1. CoPt₂Al₄(0001) (space group R-3m, #166), 20.3 Å film: PBEsol (remark: doubtful: the average over energy may be far from the value at the Fermi level itself, and can even change the other way) density of states within about 0.2 eV of the Fermi energy 0.170 states/eV per atom